{"compound": "amorphous InGaZnO_x (In/Ga/Zn molar ratio 1/4/1)", "system": "O atom (neighbours Ga at 1.84 Å (which has 4 O), Zn at 1.88 Å (4 O), Ga at 1.93 Å (5 O)), undefected host, quenched structure no. 4, broadening width 1 eV, energies corrected to reproduce the experimental peak in ZnO", "method": "r2SCAN with half a core hole", "remark": "such values missed their lab check; a learned potential made the glass", "photon energy at which the O K-edge absorption cross section first reaches 0.25 Mb [eV]": 532.83, "O K-edge absorption centroid position in the 528–548 eV window [eV]": 539.29, "O K-edge XANES peak energy (peak 1 of 4) [eV]": 535.3, "O K-edge XAS peak position (peak 2 of 4) [eV]": 537.6, "O K-edge XAS peak energy E_peak (3rd of 4) [eV]": 540.6, "O K-edge XAS peak position (4th of 4 peaks) [eV]": 546.3}
{"compound": "Ir(cod)Cp adsorbed on Ir(211)", "system": "cod: 1,5-cyclooctadiene", "method": "rev-vdW-DF2", "remark": "this method missed its lab check on binding energies; an adsorbate's ring lies on the surface, and has nearly left its metal", "harmonic ΔG_ads at 200 °C, 10 Pa [eV]": -2.50, "harmonic ΔG_ads at 300 °C, 10 Pa [eV]": -2.19, "harmonic ΔG_ads at 400 °C, 10 Pa [eV]": -1.88}